compound; space group; functional; calculated band gap [eV]
Tl2PbICl3; Cm; AM05; 2.71